{"compound": "oxygen vacancy (V_O) close to the interface between amorphous SiO2 and amorphous InGaZnO4", "system": "layer: amorphous SiO2, distance from interface 1: 4.1 Å, bonded atoms: 2 Si, Fermi level: VBM of a-InGaZnO4, reference: O2 molecules", "method": "r2SCAN", "remark": "one site in one model; not converged with the cell's size; not checked against measurements", "formation energy (q = +2) [eV]": 1.52, "formation energy (q = +1) [eV]": 3.83}
{"compound": "NH2NH_ads on nickel (111)", "method": "r2SCAN+rVV10//rev-vdW-DF2", "remark": "the same calculation in rev-vdW-DF2 missed its lab check", "energy of formation from NH3(g) and H2(g) [eV]": 0.55}
{"compound": "CH2CC adsorbed on Al-terminated theta-CuAl2(001)", "method": "rev-vdW-DF2", "remark": "this method missed its lab check; the surface itself rearranges", "energy of formation from CH4(g) and H2(g) [eV]": 3.78}
{"compound": "CF2C(O)CC(CF3)O_ads on rhodium (211)", "method": "rev-vdW-DF2", "remark": "this method missed its lab check", "formation energy referenced to gas-phase H2O, CH4, HF and H2 [eV]": 8.41}
{"compound": "interstitial oxygen in amorphous indium gallium zinc oxide (In:Ga:Zn = 2:1:2)", "system": "mean over sites, E_F = E_CBM, vs. ½O2", "method": "HSE06", "remark": "a learned potential made the glass; not checked against measurements, and a related check on crystals missed", "defect formation energy, q = 0 [eV]": 0.89, "defect formation energy, q = -2 [eV]": -0.55}
{"compound": "SiH2CH3_ads on ruthenium (0001)", "method": "r2SCAN+rVV10//rev-vdW-DF2", "remark": "the same calculation in rev-vdW-DF2 missed its lab check; a bond is so stretched that an adsorbate may be little more than its pieces", "formation energy E_f with respect to gaseous CH4, SiH4 and H2 [eV]": -2.90}
{"compound": "F at an interstitial site in amorphous Ga-Zn oxide (Ga:Zn = 2:1 at. ratio)", "system": "fluoride site in the -1 state, F–cation distances 1.92 Å (Ga) and 2.10 Å (Zn), E_F at the CB edge, ref. ½F2", "method": "HISS", "remark": "a learned potential made the glass; not checked against measurements; one site in one model", "defect formation energy, q = -1 [eV]": -4.20}
{"compound": "N occupying the oxygen site in underdense a-InGaZnO4 (ρ = 5.24 g cm⁻³)", "system": "relative to half a molecule each of N2 and O2, electron chemical potential at the CBM, O site with original nearest neighbours Ga at 1.81, 1.86 Å and Zn at 2.00 Å", "method": "HISS", "remark": "a learned potential made the glass; not checked against measurements, and a related check on crystals missed; one site in one model", "defect formation energy, q = -1 [eV]": 4.31}